Calculated properties

Compound & Symmetry & Case & Functional & Remark & Isotropic HFCC for ¹³C [MHz] & Dipolar part of the ¹³C hyperfine interaction, (A∥ − A$_{iso}$)/2 [MHz] \\
\hline
4H-silicon carbide & P6$_{3}$mc, no. 186 & O$_{C}$-Ti$_{Si}$ associate, 4H polytype, charge -1, spin 1/2, on the hexagonal site of C and the quasi-cubic site of Si, about Cs symmetry, nucleus: C with 3 Si at 1.84 to 1.85 Å and 1 Ti at 2.07 Å, 2.07 Å from the atom with the most spin, mean of 2 alike & r2SCAN on HSE06 geometries & in a test radical the isotropic part was over 25% off the all-electron value & -7.26 & -1.22 \\